Computed values

HSE06 run on hafnon (HfSiO₄), vacancy-P pair (V_{Si}–P_{Si}), charge 0, spin 1/2, about C1 symmetry, nucleus: O with 2 Hf at 1.94 to 1.97 Å, 2.5 Å from the atom with the most spin finished: principal ¹⁷O hyperfine value (smallest in size) = -12.5 MHz, principal ¹⁷O hyperfine value (middle in size) = -12.6 MHz, principal ¹⁷O hyperfine value (largest in size) = -28.8 MHz, core-polarization part of the isotropic ¹⁷O hyperfine coupling = 4.09 MHz
HSE06 run on beta-Ga2O3 [C2/m], Zn on Ga's site next to interstitial Li, charge +1, spin 1/2, on the Ga site with 4 O at a mean 1.84 Å, about C1 symmetry, nucleus: O with 3 Ga at 1.88 to 2.03 Å, 2.31 Å from the atom with the most spin finished: principal ¹⁷O hyperfine value (smallest in size) = -13.0 MHz, principal ¹⁷O hyperfine value (middle in size) = -13.2 MHz, principal ¹⁷O hyperfine value (largest in size) = -176 MHz, core-polarization part of the isotropic ¹⁷O hyperfine coupling = 46.7 MHz
HSE06 run on monoclinic HfO₂ [P2₁/c], W-Al pair (W_{Hf}–Al_{Hf}), charge 0, spin 1/2, about C1 symmetry, nucleus: O with 1 W at 1.93 Å and 2 Hf at 2.16 Å, 1.93 Å from the atom with the most spin finished: principal ¹⁷O hyperfine value (smallest in size) = 7.02 MHz, principal ¹⁷O hyperfine value (middle in size) = -8.34 MHz, principal ¹⁷O hyperfine value (largest in size) = 11.0 MHz, core-polarization part of the isotropic ¹⁷O hyperfine coupling = 1.29 MHz
HSE06 run on hexagonal La2O3 [P-3m1], N on O's site next to interstitial H, charge +1, spin 1/2, on the O site with 6 La at a mean 2.73 Å, about C1 symmetry, nucleus: O with 4 La at 2.39 to 2.49 Å and 1 H at 2.41 Å, 3.02 Å from the atom with the most spin (remark: this charge is never the stable one) finished: principal ¹⁷O hyperfine value (smallest in size) = 0.46 MHz, principal ¹⁷O hyperfine value (middle in size) = 0.48 MHz, principal ¹⁷O hyperfine value (largest in size) = -14.6 MHz, core-polarization part of the isotropic ¹⁷O hyperfine coupling = 4.12 MHz
HSE06 run on cassiterite (SnO₂), Ru atom occupying a Sn lattice site (Ru_{Sn}), charge 0, spin 1, about D2h symmetry, nucleus: O with 3 Sn at 2.06 to 2.07 Å, 4.25 Å from the atom with the most spin, mean of 8 alike finished: principal ¹⁷O hyperfine value (smallest in size) = -0.35 MHz, principal ¹⁷O hyperfine value (middle in size) = -0.41 MHz, principal ¹⁷O hyperfine value (largest in size) = -1.32 MHz, core-polarization part of the isotropic ¹⁷O hyperfine coupling = 0.15 MHz
HSE06 run on monoclinic ZrO₂, Mn atom occupying a Zr lattice site (Mn_{Zr}), charge +2, spin 1/2, about C1 symmetry, nucleus: O with 1 Mn at 2.00 Å and 2 Zr at 2.33 to 2.50 Å, 2.0 Å from the atom with the most spin (remark: the ground state is unsure; may be spin-contaminated) finished: principal ¹⁷O hyperfine value (smallest in size) = -65.8 MHz, principal ¹⁷O hyperfine value (middle in size) = -68.9 MHz, principal ¹⁷O hyperfine value (largest in size) = 313 MHz, core-polarization part of the isotropic ¹⁷O hyperfine coupling = -122 MHz
HSE06 run on zircon (ZrSiO₄), Y atom occupying a Zr lattice site (Y_{Zr}), charge 0, spin 1/2, about C1 symmetry, nucleus: O with 1 Si at 1.64 Å and 2 Zr at 2.16 to 2.28 Å, 2.69 Å from the atom with the most spin (remark: the defect's images may have set the spin's place) finished: principal ¹⁷O hyperfine value (smallest in size) = -2.28 MHz, principal ¹⁷O hyperfine value (middle in size) = -2.40 MHz, principal ¹⁷O hyperfine value (largest in size) = -10.0 MHz, core-polarization part of the isotropic ¹⁷O hyperfine coupling = 1.92 MHz
HSE06 run on anatase (TiO₂), N-Al pair (N_{O}–Al_{Ti}), charge +1, spin 1/2, about Cs symmetry, nucleus: O with 1 Al at 1.89 Å and 2 Ti at 1.90 to 1.96 Å, 2.66 Å from the atom with the most spin, mean of 2 alike finished: principal ¹⁷O hyperfine value (smallest in size) = -8.03 MHz, principal ¹⁷O hyperfine value (middle in size) = -8.17 MHz, principal ¹⁷O hyperfine value (largest in size) = -14.2 MHz, core-polarization part of the isotropic ¹⁷O hyperfine coupling = 1.28 MHz